## diamond-cubic Ge, single vacancy, defect charge -4, lattice constants taken from experiment
DFT (r2SCAN) results
remark: such values missed their lab check; one k-point can split like atoms by about 0.3 eV
initial-state Ge 2p core-level shift ΔE_B with respect to the perfect crystal for the atom at 1.8 Å from the defect centre: -1.09 eV
Ge 2p core-electron binding energy shift ΔCEBE referenced to defect-free bulk (initial-state model, mean of 3 atoms at a distance of 2.0 Å from the defect centre): -1.25 eV
Ge 2p core-electron binding energy shift ΔCEBE referenced to defect-free bulk (initial-state model, mean of 3 atoms at a distance of 3.8 Å from the defect centre): -0.90 eV
Ge 2p core-electron binding energy shift ΔCEBE referenced to defect-free bulk (initial-state model, mean of 9 atoms at a distance of 3.9 Å from the defect centre): -0.89 eV

## zincblende SiGe [F4̄3m], F–O complex (Fᵢ–Oᵢ), ordered alloy, charge state -1
DFT (r2SCAN) results
remark: such values missed their lab check; one k-point can split like atoms by about 0.3 eV
initial-state Ge 2p core-level shift ΔE_B with respect to the perfect crystal for the atom at 2.0 Å from the defect centre: -0.40 eV
Ge 2p core-electron binding energy shift ΔCEBE referenced to defect-free bulk (initial-state model, mean of 2 atoms at a distance of 2.9 Å from the defect centre): -0.66 eV
initial-state Ge 2p core-level shift ΔE_B with respect to the perfect crystal for the atom at 3.3 Å from the defect centre: -0.80 eV
Ge 2p core-electron binding energy shift ΔCEBE referenced to defect-free bulk (initial-state model, mean of 2 atoms at a distance of 3.7 Å from the defect centre): -0.23 eV
initial-state Ge 2p core-level shift ΔE_B with respect to the perfect crystal for the atom at 4.4 Å from the defect centre: -0.23 eV

## quartz-type GeO₂, substitutional S impurity at the O site, charge state 0
DFT (r2SCAN) results
remark: such values missed their lab check
Ge 2p core-electron binding energy shift ΔCEBE referenced to defect-free bulk (initial-state model, mean of 2 atoms at a distance of 2.2 Å from the defect centre): 0.12 eV
O 1s E_B(defective) − E_B(pristine), initial state only, single atom, 3rd highest value of 3 kinds of site at 3.0 Å from the defect centre: -0.17 eV
initial-state ΔE_B(O 1s) w.r.t. perfect crystal (one atom at r = 3.0 Å from defect center, 2nd highest value of 3 site types at this r): -0.09 eV
initial-state O 1s ΔBE referenced to the defect-free host (1 atom, distance to defect center 3.0 Å, algebraic maximum over 3 nonequivalent sites at that distance): 0.00 eV
O 1s BE(defective) − BE(pristine), initial state only, 2-atom mean for the lower-valued of 2 kinds of site at 3.1 Å from the defect centre: -0.08 eV
initial-state ΔE_B(O 1s) w.r.t. perfect crystal (one atom at r = 3.1 Å from defect center, higher-valued of 2 site types at this r): 0.03 eV